Simulation summary

formula  symmetry  system  functional  remark  result
hydroxylated β-Ga2O3(010), with 5.8 terminal OH and 5.8 bridging OH per nm²  -  reaction O-H* + O-GaCl2* → (O)2GaCl* + HCl (later ligand exchange; following O-H* + GaCl3 → O-GaCl2* + HCl; the grafted Ga is bonded to one O and two OH of the surface), 1.37 nm² cell  transition-state theory on ωB97M-V//r2SCAN+rVV10  r2SCAN+rVV10 missed its lab check on barriers; a lower path may exist; the products lie above the transition state; the saddle may be that of another motion  log10 of the rate constant in s⁻¹ at 100 °C -5.1; log10 of the rate constant in s⁻¹ at 200 °C -1.1; log10 of the rate constant in s⁻¹ at 300 °C 1.5; log10 of the rate constant in s⁻¹ at 400 °C 3.3
wurtzite aluminium nitride  -  carbon incorporated on the nitrogen sublattice paired with gallium incorporated on the aluminum sublattice, charge 0, spin 1/2, about C1 symmetry, nucleus: Al with 3 N at 1.88 to 1.91 Å and 1 C at 1.94 Å, 1.94 Å from the atom with the most spin  HSE06 hybrid DFT  the isotropic part lacks core polarization  isotropic hyperfine parameter a for ²⁷Al -20.0 MHz; ²⁷Al anisotropic hyperfine constant b (A∥ = a + 2b) 2.94 MHz
ordered Ga0.5Al0.5Sb  #115  carbon incorporated on the gallium sublattice, chemically ordered alloy  r2SCAN+rVV10 with HSE06 band edges  spin-orbit coupling matters here, and is left out; this method missed its lab check  (0/−1) level relative to the valence band maximum 0.89 eV; (0/−1) level's depth below the conduction band minimum 0.20 eV
a free-standing (-111) film of 6 cation layers cut from monoclinic (P21/c) ZrO2  -  bare, doped with 1 Nb for Zr and 1 N for O per 44 Å² cell, dopants in the second cation layer  r2SCAN+rVV10  not checked against measurements; the k-mesh can miss a band edge  IP (surface near the dopants) 6.86 eV; E_vac − E_VBM at the far surface 6.73 eV; electron affinity (EA) at the face closest to the dopants 3.43 eV; EEA at the face opposite the dopant side 3.29 eV; calculated bandgap (counting any surface states) 3.4 eV
ordered Hf0.5Zr0.5O2  #65  cobalt incorporated on the hafnium sublattice  HSE06 hybrid DFT  less sure for a partly filled d or f shell; a charge may not be stable; the host's gap may be too narrow; this method missed its lab check  (−2/−3) level relative to the valence band maximum 5.33 eV; (−2/−3) level's depth below the conduction band minimum 0.03 eV
zinc-blende InP  F-43m  interstitial H, charge 0, spin 1/2, about C3v symmetry, nucleus: P with 4 In at 2.55 to 2.58 Å, 2.58 Å from the atom with the most spin, mean of 3 alike  DD-PBE0 on HSE06 geometries  this charge is never the stable one  Voronoi spin population of the atom 0.068 electrons
solution-phase oxidation of the Si-Si linkage of SiH3-SiH3 (a molecular cluster representing silicon) by HO2⁻ in water  -  additional explicit waters: none, etchant: 1 mol/L, oxidation mechanism: stepwise  r2SCAN-D4/SMD//B3LYP-D4  this method missed its lab check; with so few waters the separated reactants lie too high, so the etchant seems too reactive  G(product complex) − G(separated reactants) at 25 °C -522.4 kJ/mol
atomic N adsorbed on fluorinated α-Al2O3(0001), with 5.1 terminal F and 5.1 bridging F per nm²  -  adsorbate density 0.73 nm^-2  ωB97M-V//r2SCAN+rVV10  not checked against measurements; a bond of the surface opens  energy of adsorption, negative when adsorption is favorable -0.10 eV; E_ads (vs. ½ N2) 4.91 eV
protonolysis reaction ZrCl2F2(g) + HF(g) → ZrClF3(g) + HCl(g)  -  -  PBE0-D3(BJ)//ωB97X-D3(BJ)  the same calculation in ωB97M-V missed its lab check on transition metals' reaction enthalpies  298 K reaction enthalpy -19.1 kJ/mol
Cl2/Si0.5Ge0.5(100) adsorption system, clean p(2×2) substrate with buckled dimers  -  coverage 0.82 per nm², reacted: split into 2 × Cl (on Si), 1 Cl-Cl bond opened  r2SCAN+rVV10  one random arrangement of the alloy  QTAIM net charge on the adsorbate's original atoms -1.56 e; adsorption-induced vacuum level shift 0.33 eV
interfacial N dangling bond backed by two Ga and one Al, with H added, in Si3N4 on the polar faces of Al0.25Ga0.75N  -  at a depth of 1.1 Å in Al0.25Ga0.75N, measured from interface 2 between its N face (000-1) and Si3N4  HISS  one site in one model; a lower structure may be missing; not checked against measurements  detachment energy of hydrogen as a free atom, with the charge state staying at 0 4.91 eV; binding energy with respect to free atomic hydrogen (positive if favorable) for a Fermi level at the Al0.25Ga0.75N valence band edge 4.91 eV; binding energy relative to an isolated H atom with the Fermi level at midgap of Al0.25Ga0.75N (positive = bound) 4.59 eV; energy cost of removing the bound H as a free atom with EF at the conduction band edge of Al0.25Ga0.75N 2.29 eV
ligand redistribution SiCl2(CH2CH3)2(g) + Zn(C2H5)2(g) → SiCl(CH2CH3)3(g) + Zn(C2H5)Cl(g)  -  -  PW6B95-D3(BJ)//ωB97X-D3(BJ)  not checked against measurements  enthalpy barrier at 298 K with respect to the free reactants on the singlet potential energy surface 101.9 kJ/mol
the aqueous cleavage of the Si-Cl bond of Si(SiH3)3-Cl (a cluster model of silicon after a halogen's etch) by OH⁻  -  1 further explicit water, etchant at 1 mol/L, direct path with no adduct  PBE0-D3(BJ)/SMD//B3LYP-D4  this method missed its lab check; no saddle was found, so a constrained structure stands in for it; with so few waters the separated reactants lie too high, so the etchant seems too reactive  free-energy barrier from the separated reactants for Si–O bond formation and Si–Cl bond cleavage with hydrogen transfer at 25 °C 33.4 kJ/mol
amorphous In-Ga-Zn oxide (In:Ga:Zn = 2:1:1)  -  In atom (with a share of the trapped electrons; neighbours O at 2.12, 2.14, 2.16 and 2.45 Å; nearest metal Zn at 2.75 Å; 3.15 Å from the defect) at interstitial H (charge -1; as a hydroxyl; nearest metals Zn at 2.4 Å, Zn at 2.4 Å, Ga at 2.8 Å, In at 2.9 Å and Ga at 3.0 Å)  LAK ΔSCF on r2SCAN geometries  not checked against measurements; a learned potential made the glass; it may ionize in a larger cell; metals trap two of the electrons, and in HSE06 such forms are almost never as stable as charge +1; without the cell's charged background, about 0.2 eV higher per unit of positive charge  In 3d chemical shift in binding energy, referenced to the average of all In sites in the defect-free film -0.31 eV
HfSiO4  I41/amd  B on Si's site next to Y on Hf's site, in its lowest form at each charge  HSE06 hybrid DFT  not checked against measurements  (0/−1) level relative to the valence band maximum 1.55 eV; pressure dependence of the (0/-1) level above EV, d(ET − EV)/dP -18 meV/GPa; rate of change with pressure of EC − ET for the (0/-1) level 43 meV/GPa
HfS2 (P-3m1) with Re on 4.17% of the Hf sites (6.2×10²⁰ cm⁻³)  -  bulk layered crystal, periodic array of neutral dopants, at the undoped r2SCAN+rVV10 lattice, no spin-orbit coupling  r2SCAN on r2SCAN+rVV10 geometries  not checked against measurements  conduction-band velocity normalised to the undoped value, after correction for supercell folding, at the energy to which one electron per dopant would fill the band 0.88; fraction of spectral weight remaining in the unfolded conduction band at the one-electron-per-dopant filling level 66 %; Re character of the CB (at EF for 1 e⁻ per dopant) 19 %; host CB weight on the substitution site before doping (at EF for one electron per dopant) 3.4 %